According to r²SCAN, Cu3AsS4 in P-43m (remark: without LO-TO splitting) has a highest zone-center phonon frequency of 325 cm⁻¹.
According to r2SCAN+U, Li2MnSiO4 in Pnma (remark: without LO-TO splitting) has a highest zone-center phonon frequency of 970 cm⁻¹.
At the r²SCAN level, ZrGeF6 in Fm-3m (remark: has imaginary modes; without LO-TO splitting) shows a highest zone-center phonon frequency of 614 cm⁻¹.
According to r²SCAN, Fe3Zr2Si in P6_3/mmc (remark: without LO-TO splitting) has a highest zone-center phonon frequency of 365 cm⁻¹.